dimerized Si(100) slab (2×1 reconstruction, one terminal H per dimer atom), band of the rock of CH3 bonded to Al (the higher in wavenumber of 2 such; one mode per cell) at the reacting site after the step Si-H* + AlMe3 → Si-AlMe2* + CH4, A$_{cell}$ = 1.2 nm² | DFT-PBEsol (remark: not checked against measurements; the product may have lower forms; rough, from few k-points) | infrared band strength per cell, summed over the two in-plane axes 54 km/mol
hydroxylated α-Al$_2$O$_3$(0001) (15.3 bridging OH/nm²), band of the Si-O stretch of O bonded to two Al and Si (mixed with the bend of OH bonded to two Al; skeletal bend at Si bonded to three C and O; one mode per cell) at the reacting site before the step O-SiMe3* + TiCl4 → O-TiCl3* + SiMe3Cl (earlier: SiMe3(NMe2) binds at O-H and loses NMe2 as HNMe2), A$_{cell}$ = 1.4 nm² | DFT-PBEsol (remark: not checked against measurements; rough, from few k-points) | infrared band strength per cell, summed over the two in-plane axes 110 km/mol
α-cristobalite SiO$_2$(101) surface with 4.9 single silanol groups per nm², band of the torsion of OH bonded to Hf (one mode per cell) at the reacting site after the step Hf-O-H* + Ti(OMe)4 → Hf-O-Ti(OMe)3* + MeOH (earlier: HfCl4 binds at O-H and loses Cl as HCl, then H2O replaces the grafted group's Cl with OH, releasing HCl (three times)), A$_{cell}$ = 1.6 nm² | r²SCAN+rVV10 (remark: not checked against measurements; the product may have lower forms; less sure, as it couples to atoms that were held) | IR intensity per cell from the dynamic dipole normal to the surface 6.1 km/mol
amorphous Si3N4 with 4.3 NH2 and 4.3 NH per nm², band of the symmetric N-H stretch of hydrogen-bonded NH2 bonded to Si (one mode per cell) at the reacting site after the step N-H* + HfCl4 → N-HfCl3* + HCl, 1.2 nm² cell | r²SCAN+rVV10 (remark: not checked against measurements; one small patch, and a learned potential made the glass; the product may have lower forms) | IR intensity per cell from the dynamic dipole normal to the surface 36 km/mol
Si0.5Ge0.5(100), with OH on each dimer's Si and H on its Ge, on alternate sides of the row, band of the antisymmetric N-C stretch of CH3 bonded to N (3 modes per cell) at the reacting site after the step O-H* + Hf(NMe2)4 → O-Hf(NMe2)3* + HNMe2, 1.2 nm² cell | r²SCAN+rVV10 (remark: not checked against measurements; one random arrangement of the alloy; the product may have lower forms) | IR intensity per cell from the dynamic dipole normal to the surface 38 km/mol
amorphous InGaZnO$_4$ slab bearing 6.9 OH per square nanometer of surface, band of the bend of OH bonded to Ga (mixed with the bend of OH bonded to two Zn; one mode per cell) at the reacting site before the step O-AlCl2* + H2O → O-AlCl(OH)* + HCl (earlier: AlCl3 monomer binds at O-H and loses Cl as HCl), A$_{cell}$ = 1.2 nm² | DFT-PBEsol (remark: not checked against measurements; one small patch, and a learned potential made the glass; rough, from few k-points) | infrared band strength per cell, summed over the two in-plane axes 7.8 km/mol